InAl3P2Sb2 (Cm) was studied in r²SCAN+SOC (remark: doubtful), where its electron effective mass equals 0.33 m_e.